Calculated properties

Crystal & Space group & Case & Functional & Remark & Result \\
\hline
gaseous BMe3(PMe3) & - & name: trimethyl(trimethylphosphine)boron & binary-encounter-Bethe (BEB) theory on Hartree-Fock orbitals with an ωB97M-V threshold & this method missed its lab check & maximum total electron ionization cross section σ$_{max}$ 23.3 Å² \\
Al$_{3}$Nb & I4/mmm & vacancy-mediated potassium diffusion, on Al's site, paired with a vacancy of Al & r2SCAN & not checked against measurements; an upper bound; activation energies built on it missed their lab check & E$_{m}$ in the (001) plane 1.98 eV; upper-bound activation energy for migration in three dimensions 2.66 eV; maximum saddle-point energy of the dopant-moving jumps, with the lowest dopant–vacancy pair as zero 1.35 eV \\
non-crystalline Ga-Zn oxide of metal composition Ga:Zn = 1:2 & - & O atom (neighbours Ga at 1.82 Å (which has 3 O), Zn at 1.97 Å (5 O), Zn at 2.04 Å (4 O); 2.98 Å from the defect) at an O vacancy holding one H (charge 0; as H on metal; the missing O was bonded to 1 Ga and 2 Zn; nearest metals Zn at 1.2 Å, Ga at 1.7 Å, Zn at 2.5 Å, Zn at 3.3 Å and Ga at 3.4 Å) & r2SCAN & a learned potential made the glass; it may ionize in a larger cell; this form is never the stable one in HSE06 & spin-up minus spin-down s-electron count in the atomic PAW sphere 0.006 electrons; p-orbital spin population in the atom's PAW sphere 0.058 electrons \\
SiMe3(NHSiMe3) adsorbed on bare bixbyite In2O3(111) & - & coverage 0.56 per nm², intact & HSE06-D3//r2SCAN+rVV10 & not checked against measurements; at best metastable, as a reacted form is lower in r2SCAN+rVV10 & binding energy to the surface (negative if bound) -1.52 eV \\
reaction Sc(N(CH3)2)3(g) + 3 SiH2I2(g) → ScSi(s) + 2 SiHI3(g) + 3 CH3NCH2(g) + 7/2 H2(g) & - & - & optB88-vdW//rev-vdW-DF2 & this method missed its lab check, putting depositions too far uphill & electronic energy change of the reaction, ΔE 2.75 eV; reaction Gibbs energy at 200 °C with all gaseous species at partial pressures of 1 bar -0.44 eV; reaction Gibbs energy at 300 °C with all gaseous species at partial pressures of 1 bar -0.99 eV; reaction Gibbs energy at 400 °C with all gaseous species at partial pressures of 1 bar -1.55 eV \\
wurtzite AlN & P6$_{3}$mc & nearest-neighbor Li$_\text{Al}$–Ga$_\text{Al}$ pair, charge -1, spin 1/2, about Cs symmetry, nucleus: Al with 4 N at 1.87 to 1.91 Å, 1.88 Å from the atom with the most spin, mean of 2 alike & PBEsol on HSE06 geometries & - & ²⁷Al quadrupolar coupling constant 5.22 MHz; N↑ − N↓ in the atom's Voronoi cell 0.000 electrons \\
α-cristobalite SiO$_{2}$(101) slab with 4.9 single Si–OH groups per square nanometer of surface & - & reaction O-H* + O-Zr(NMe2)3* → (O)2Zr(NMe2)2* + HNMe2 (later ligand exchange; following O-H* + Zr(NMe2)4 → O-Zr(NMe2)3* + HNMe2; the grafted Zr is bonded to one O and one OH of the surface), 1.63 nm² cell & r2SCAN+rVV10 & the starting surface has a lower form & pre-reaction HOMO level of the slab relative to E$_{vac}$ -4.99 eV; lowest unoccupied orbital energy of the unreacted slab on the vacuum scale -1.20 eV; transition-state shift in the cell's outward dipole with respect to the surface before the reaction step 0.14 e Å \\
aqueous cleavage of the Ge-Ge bond of Ge(OH)2-Ge on an edge of a ten-atom cage cut from germanium and capped with H, as on a (100) face (a cluster model of germanium) by OH⁻ & - & 3 further explicit waters, etchant at 1 mol/L, associative path & ωB97M-V/SMD//B3LYP-D4 & this method missed its lab check & electronic energy of the pre-reaction complex with respect to the separated reactants -65.3 kJ mol⁻¹; TS1 electronic energy relative to the free reactants (Ge-O bond forms) -35.2 kJ mol⁻¹; electronic energy of intermediate 1 (adduct) referenced to the infinitely separated reactants -56.5 kJ mol⁻¹; E$_{elec}$ of the Ge–Ge cleavage transition state TS2 relative to the sum of the isolated reactant energies -22.5 kJ mol⁻¹; ΔE$_{elec}$ of INT2 (bond broken, new group on the center) vs. separated reactants -42.7 kJ mol⁻¹; ΔE(TS3, H transfer) relative to isolated reactants 14.5 kJ mol⁻¹ \\
the aqueous cleavage of the Ge-Ge bond of Ge(GeH3)(OH)F-GeH3 (a cluster model of germanium) by F⁻ & - & 3 further explicit waters, etchant at 1 mol/L, associative path & r2SCAN-D4/SMD//B3LYP-D4 & this method missed its lab check & relative Gibbs energy of the post-reaction complex (25 °C, separated reactants as zero) 0.1 kJ mol⁻¹ \\
m-HfO$_{2}$(001)/a-SiO$_{2}$ heterostructure & - & O atom (bonded to 2 Si at 1.61 to 1.62 Å with an angle of 129°; 4.8 Å from the defect's centre; 6.1 Å into the amorphous SiO2 from the other interface) at interstitial H (charge -1; 5.2 Å into the amorphous SiO2 from the interface) in a stack & PBEsol ΔSCF on HSE06 geometries & atoms' shifts narrowly missed their lab check; one small model of the interface & O 1s core-level shift relative to the same atom in the defect-free structure -0.51 eV; initial-state O 1s binding energy shift relative to the same atom in the defect-free structure -0.50 eV; contribution of final-state screening to the oxygen 1s XPS shift compared with the same atom without the defect -0.01 eV \\
amorphous In-Ga-Zn oxide (In:Ga:Zn = 5:1:3) & - & In atom (bonded to 6 O at 2.16 to 2.23 Å), defect-free, quenched sample 5 & r2SCAN with semicore states & such values missed their lab check, which had only other elements; a learned potential made the glass & ¹¹⁵In quadrupole coupling C_Q (eQV_zz/h) 117 MHz \\
C_Si in the vicinity of the Si$_{4}$O$_{5}$N$_{2}$/Si(001) interface & - & 1.5 Å into the amorphous Si4O5N2 from interface 2, at a site bonded to 1 N + 3 O & HISS & one site in one model; shallow levels aren't counted & q for all E$_{F}$ within the Si band gap 0.00 e \\